Simulation summary

| Formula | Symmetry | System | Method | Result |
|---|---|---|---|---|
| YRhB2O6 | C2/c | - | DFT-r2SCAN | shear modulus 116 GPa; Young's modulus 295 GPa |
| KBiTe2 | R-3m | (10-14) surface | r²SCAN+rVV10 | surface energy 0.30 J/m² |